Simulation summary

r2SCAN run on Ag2Cr2O7 (P-1) finished: electron Fröhlich parameter αe = 4.16, polaron binding energy for electrons = 111 meV, polaron effective mass m*p (electron) = 12 m0, hole Fröhlich coupling constant = 3.10, E_bind of the hole polaron = 82 meV, m_pol (holes) = 4.6 m0